SnPbBi4Te8, sheet | r2SCAN (remark: doubtful: the gap is so narrow that the bands may be inverted) | harmonic average of the effective mass of holes over crystal directions 0.447 mₑ
Sr2PbNbO6 (I4/m) | PBE | formation energy -2.35 eV atom⁻¹
CoNiCu (I4mm), +2% (100) biaxial strain | PBEsol | lattice parameter c 10.79 Å | mass density 9.118 g/cm³ | average nearest-neighbor distance 2.431 Å | shortest Co nearest-neighbour distance 2.429 Å | longest Co–neighbour distance in the first coordination sphere 2.554 Å | perpendicular strain ε_⊥ along the (100) normal -1.248 %
wurtzite mercury(II) telluride (P63mc), -1.2% (11-20) biaxial strain | PBE | unit-cell edge length a 4.673 Å | lattice parameter c 7.625 Å | mass density 7.470 g/cm³ | average nearest-neighbor distance 2.866 Å | shortest Hg nearest-neighbour distance 2.866 Å | longest Hg–neighbour distance in the first coordination sphere 2.876 Å [lab value: unstrained HgTe (F-43m): density 8.08 g/cm³ (single crystal, 298 K)]